First-principles data

When In3Hf2Mg3 in Pmmm is calculated with r2SCAN meta-GGA, the DOS at the Fermi level (SOC included) is 0.36 per eV per atom.
When WVTi3 in P-1 is calculated with r2SCAN meta-GGA, the DOS at the Fermi level (SOC included) is 1.01 per eV per atom and the E_coh (SOC) is 5.20 eV/atom.
We ran r2SCAN meta-GGA on Al4PtGe in P4/mmm and found that its DOS at the Fermi level (SOC included) is 0.20 per eV per atom.
When SnIn2Lu in P4/mmm is calculated with r2SCAN meta-GGA, the DOS at the Fermi level (SOC included) is 0.44 per eV per atom.
When Os2LaSi2 in I4/mmm is calculated with r2SCAN meta-GGA, the DOS at the Fermi level (SOC included) is 0.45 per eV per atom and the E_coh (SOC) is 6.49 eV/atom.
We ran r2SCAN meta-GGA on Ir2ScY in P4/mmm and found that its DOS at the Fermi level (SOC included) is 0.29 per eV per atom and its E_coh (SOC) is 6.16 eV/atom.
When AuPd6Nb in P4/mmm is calculated with r2SCAN meta-GGA, the DOS at the Fermi level (SOC included) is 0.50 per eV per atom.
We ran r2SCAN meta-GGA on Pt9FeY2 in P4/mmm and found that its DOS at the Fermi level (SOC included) is 0.64 per eV per atom and its E_coh (SOC) is 5.67 eV/atom.
When Al4Th8H11 in P-42m is calculated with r2SCAN meta-GGA, the DOS at the Fermi level (SOC included) is 0.27 per eV per atom.
When SnCdPt in R-3m is calculated with r2SCAN meta-GGA, the DOS at the Fermi level (SOC included) is 0.38 per eV per atom.
When InAuY in P63/mmc is calculated with r2SCAN meta-GGA, the DOS at the Fermi level (SOC included) is 0.45 per eV per atom.
When BiGa2Y5 in I4/mcm is calculated with r2SCAN meta-GGA, the DOS at the Fermi level (SOC included) is 0.71 per eV per atom.
We ran r2SCAN meta-GGA on Y2HfPt9 in P4/mmm and found that its DOS at the Fermi level (SOC included) is 0.59 per eV per atom and its E_coh (SOC) is 6.10 eV/atom.
We ran r2SCAN meta-GGA on AuPt2Fe in P4/mmm and found that its DOS at the Fermi level (SOC included) is 0.47 per eV per atom.
When ZnAuSc2 in Fm-3m is calculated with r2SCAN meta-GGA, the DOS at the Fermi level (SOC included) is 0.63 per eV per atom.
We ran r2SCAN+rVV10 on CsScAmSe5 in Cmcm and found that its DOS at the Fermi level (SOC included) is 0.46 per eV per atom.